Calculated properties

r²SCAN+rVV10 predicts that ZnTe (P6_3mc) has a G of 25 GPa and a modulus of elasticity of 65 GPa. In experiments on ZnTe (F-43m), the shear modulus is 23 GPa (polycrystal, 298 K) and the Young's modulus is 61.1 GPa.
r²SCAN+rVV10 predicts that MgTeO4 (P2_1/c) has a density of 5.41 g/cm^3, an energy relative to competing phases of -54 meV/atom and an energy of cohesion of 4.46 eV/atom.
the study of a defect in DD-RSH-CAM (with r²SCAN's lattice and size correction) gives Ag on Mg's site in MgO (Fm-3m) a donor ionisation energy EC − ED calculated with DD-RSH-CAM of 5.91 eV, a defect acceptor ionization energy EA − EV from DD-RSH-CAM of 3.79 eV and a distance of the deepest charge transition level from the closer band edge, calculated with DD-RSH-CAM of 3.79 eV.
r²SCAN predicts that a Cu2InAlSe2S2(100) slab (P1) has a semilocal EA of 4.37 eV and an E_vac − E_VBM (semilocal DFT) of 5.30 eV.
r²SCAN+rVV10 gives Co2CuSnGe (Pmma) a magnetic moment per atom of 0.22 μB per atom.
r²SCAN+rVV10 predicts that sigma-Nb2Ir has a G of 112 GPa and a modulus of elasticity of 293 GPa.
r²SCAN predicts that a PrNiSb(10-12) slab (P6_3/mmc) (no spin) has a γ_surf of 0.96 J/m^2.
r²SCAN+rVV10 predicts that Sr2CeO4 (Pbam) has a density of 5.57 g/cm^3, an energy relative to competing phases of -32 meV/atom and an energy of cohesion of 6.19 eV/atom.